Calculated properties

Formula  Theory  Remark  Result
the reaction Zn(C2H5)* → Zn* + C2H5* on Ni(111)  rev-vdW-DF2  -  Zn-C distance in the transition state (breaking bond) 2.18 Å; magnitude of the transition state's imaginary frequency (rigid slab) 149 cm-1; net Bader charge on the adsorbate in the transition state 0.16 e; zero-point correction to the forward barrier -0.06 eV
surface reaction Zn(C₂H₅)₂F(ads) + RuOF₃(ads) → RuO(C₂H₅)F₃(ads) + Zn(C₂H₅)F(ads) on Ru(0001)  rev-vdW-DF2  further bonds break past the saddle  Zn-C distance in the transition state (breaking bond) 2.39 Å; C-Ru distance in the transition state (forming bond) 2.25 Å; magnitude of the transition state's imaginary frequency (rigid slab) 433 cm-1; net Bader charge on the adsorbate in the transition state -1.71 e; zero-point correction to the forward barrier -0.06 eV